Calculated properties

Crystal & Symmetry & Functional & Formation energy [eV atom⁻¹] \\
\hline
Zn$_{4}$Sn$_{4}$SbP$_{7}$ & P1 & PBEsol & -0.1 \\
HfSeTe & P3m1 & PBE+D3(BJ) & -1.1 \\
AgCuIn4 & I422 & r2SCAN & 0.0 \\
NiRu$_{3}$ & Pm$\bar{3}$m & PET-OMat-S (machine-learned potential) & 0.2 \\